DFT results

When the fragmentation of adsorbed HCN into adsorbed CH and one nitrogen adatom on the Si-terminated (112) face of tetragonal MoSi2 with silicon predeposited at an areal density of 16.9 atoms/nm² (simulation cell of 1.24 nm² in the surface plane) is calculated with optB88-vdW//rev-vdW-DF2 (remark: the same calculation in rev-vdW-DF2 missed its lab check on clean surfaces' barriers; the layer has a lower arrangement that the search missed; the barrier may be too high, as the path starts above the reactants' lowest state; the surface itself rearranges; counts from the reactant's rearranged layer; the top may be too high, as its layer is in a higher form than the reactant's), the saddle-point energy with respect to the gaseous reactant is -0.70 eV and the change in apparent activation energy relative to the clean surface, both measured from the gas phase is -0.12 eV.
When the reaction HCl* → Cl* + H* on Mo(110) precovered with 8.0 Cl per nm² (1.12 nm² cell) is calculated with rev-vdW-DF2 (remark: this method missed its lab check on clean surfaces' barriers; the layer rearranges into a higher form than its reference, and a lower one may exist; any barrier to entering the layer is left out; the saddle is mainly another motion than the bond's breaking), the saddle-point energy with respect to the gaseous reactant is 0.21 eV.
When SiI3CH3* → CH3* + SiI3* on Cu(111) is calculated with RPBE//rev-vdW-DF2 (remark: the path may rise further; only an estimate, as no saddle converged; further bonds break past the saddle; the top lies below the separated reactants or products), the saddle-point energy with respect to the gaseous reactant is 0.62 eV.
We ran optB88-vdW//rev-vdW-DF2 on the reaction Ir(acac)3* → Ir(CH3C(O)CC(CH3)O)(acac)2* + H* on Ir(111) precovered with 1.9 acac per nm² (1.61 nm² cell, acac: acetylacetonate) (remark: the same calculation in rev-vdW-DF2 missed its lab check on clean surfaces' barriers; the barrier may be too high, as the path starts above the reactants' lowest state; any barrier to entering the layer is left out) and found that its saddle-point energy with respect to the gaseous reactant is -0.23 eV.
We ran rev-vdW-DF2 on the fragmentation of surface-bound CH2NH into surface-bound CH2 and NH on the Si-terminated (021) plane of C49-type TiSi2 (a shortest, b longest) (remark: this method missed its lab check) and found that its saddle-point energy with respect to the gaseous reactant is -1.14 eV.
When the reaction Al(CH3CH(CH3)O)(C2H5)2* → Al(C2H5)2* + CH3CH(CH3)O* on Al-terminated Al3Ti(110) is calculated with RPBE//rev-vdW-DF2 (remark: only an estimate, as no saddle converged; a reactant or product has no intact minimum), the saddle-point energy with respect to the gaseous reactant is 0.18 eV.
When HCOOH* → HCOO* + H* on Rh(111) already carrying 6.0 × 10¹⁴ CO/cm² (simulation cell of 1.01 nm² in the surface plane) is calculated with rev-vdW-DF2 (remark: this method missed its lab check on clean surfaces' barriers; any barrier to entering the layer is left out), the saddle-point energy with respect to the gaseous reactant is -0.41 eV.
We ran RPBE//rev-vdW-DF2 on the dissociation of adsorbed SiBr3N(CH3)2 into adsorbed N(CH3)2 and SiBr3 on the Si-terminated NbSi2(10-12) surface and found that its saddle-point energy with respect to the gaseous reactant is 1.89 eV.
We ran r2SCAN+rVV10//rev-vdW-DF2 on the reaction RuCp2* → Ru(cyclo[CCHCHCHCH])(Cp)* + H* on Ru(0001) precovered with 7.5 H per nm² (simulation cell of 1.59 nm² in the surface plane) (remark: the same calculation in rev-vdW-DF2 missed its lab check on clean surfaces' barriers; any barrier to entering the layer is left out) and found that its saddle-point energy with respect to the gaseous reactant is -1.14 eV.
When the reaction Al(Me-amd)(C2H5)2* → Al(C2H5)2* + Me-amd* on Al/Sc-terminated Al3Sc(111) (Me-amd: N,N'-dimethylacetamidinate) is calculated with RPBE//rev-vdW-DF2, the saddle-point energy with respect to the gaseous reactant is 0.61 eV.
We ran r2SCAN+rVV10//rev-vdW-DF2 on the reaction Cu(iPr-amd)* → Cu(CH3CH(CH2)NC(CH3)NCH(CH3)CH3)* + H* on Al-terminated θ-CuAl2(001) precovered with 3.8 CH3 per nm² (1.83 nm² cell, iPr-amd: N,N'-diisopropylacetamidinate) (remark: the same calculation in rev-vdW-DF2 missed its lab check on clean surfaces' barriers; the surface itself rearranges; the search may have missed a lower arrangement of the layer) and found that its saddle-point energy with respect to the gaseous reactant is -3.15 eV and its change in apparent activation energy relative to the clean surface, both measured from the gas phase is 0.06 eV.
When SiI3OC(CH3)(CHC(CH3)(O))* → acac* + SiI3* on the Si-terminated (011) surface of MnP-type RhSi (b < a < c) (acac: acetylacetonate) is calculated with optB88-vdW//rev-vdW-DF2 (remark: the same calculation in rev-vdW-DF2 missed its lab check; only an estimate, as no saddle converged; a reactant or product has no intact minimum; further bonds break past the saddle), the saddle-point energy with respect to the gaseous reactant is -2.11 eV.
We ran RPBE//rev-vdW-DF2 on *CH2NH → *CHNH + *H on the Si/Ti-terminated Ti5Si3(0001) facet (remark: the program warned about an electronic state) and found that its saddle-point energy with respect to the gaseous reactant is -1.28 eV.
We ran rev-vdW-DF2 on the reaction Al(CH3)3* → Al(CH3)2* + CH3* on Al/Ni-terminated NiAl(110) precovered with 3.7 (Cp) per nm² (1.64 nm² cell) (remark: this method missed its lab check on clean surfaces' barriers; the barrier may be too high, as the path starts above the reactants' lowest state; the saddle has no imaginary mode on a rigid slab; the saddle is mainly another motion than the bond's breaking) and found that its saddle-point energy with respect to the gaseous reactant is 0.57 eV.
When the cleavage of one Al–Cl bond of Al(acac)Cl2* to yield Al(acac)Cl* and Cl* on the Al/Co-terminated (110) surface of CoAl (acac: acetylacetonate) is calculated with RPBE//rev-vdW-DF2 (remark: the saddle has no imaginary mode on a rigid slab), the saddle-point energy with respect to the gaseous reactant is 0.63 eV.
We ran RPBE//rev-vdW-DF2 on the reaction SiH3N(CH3)2* → SiH2N(CH3)2* + H* on Co/Si-terminated CoSi(100) precovered with 1.3 iPr-amd per nm² (1.56 nm² cell, iPr-amd: N,N'-diisopropylacetamidinate) and found that its saddle-point energy with respect to the gaseous reactant is 0.75 eV.
When the elementary step SiCl3I* + * → SiCl3* + I* on CoSi2(111) with Si termination is calculated with RPBE//rev-vdW-DF2, the saddle-point energy with respect to the gaseous reactant is 1.01 eV.
When the reaction PtCl2(CO)2* → PtCl2(CO)* + CO* on Si-terminated PtSi(011) (axes b < a < c) is calculated with RPBE//rev-vdW-DF2 (remark: it probably has a faster way to split; only an estimate, as no saddle converged; the top lies below the separated reactants or products), the saddle-point energy with respect to the gaseous reactant is -0.28 eV.
We ran r2SCAN+rVV10//rev-vdW-DF2 on the surface reaction AlI_ad → Al_ad + I_ad on the Al termination of Al3Ta(110) (remark: the same calculation in rev-vdW-DF2 missed its lab check; the saddle has no imaginary mode on a rigid slab) and found that its saddle-point energy with respect to the gaseous reactant is -1.92 eV.
When *AlH2F → *AlHF + *H on the Al/Ir-terminated IrAl(110) facet is calculated with optB88-vdW//rev-vdW-DF2 (remark: the same calculation in rev-vdW-DF2 missed its lab check), the saddle-point energy with respect to the gaseous reactant is -3.19 eV.
When the elementary step SiCl3I* + * → SiCl2I* + Cl* on Mo3Si(110) with Si termination is calculated with optB88-vdW//rev-vdW-DF2 (remark: the same calculation in rev-vdW-DF2 missed its lab check; DFT didn't follow the whole path), the saddle-point energy with respect to the gaseous reactant is -0.67 eV.
We ran rev-vdW-DF2 on the reaction AlH2Br(a) → AlH2(a) + Br(a) on Al-terminated γ-TiAl(110) (remark: this method missed its lab check) and found that its saddle-point energy with respect to the gaseous reactant is -1.68 eV.
We ran RPBE//rev-vdW-DF2 on the formation of Al(CH3CH(CH2)CH3)2* and Me-amd* from Al(CH3CH(CH2)CH3)2(Me-amd)* on a RhAl(110) slab terminated by aluminum and rhodium (Me-amd: N,N'-dimethylacetamidinate) (remark: the top lies below the separated reactants or products) and found that its saddle-point energy with respect to the gaseous reactant is 0.62 eV.
When SiCl3N(C(CH3)(NCH3))(CH3)* → Me-amd* + SiCl3* on Ni-terminated δ-Ni2Si(100) (b < a < c) (Me-amd: N,N'-dimethylacetamidinate) is calculated with RPBE//rev-vdW-DF2 (remark: DFT didn't follow the whole path; further bonds break past the saddle), the saddle-point energy with respect to the gaseous reactant is 0.90 eV.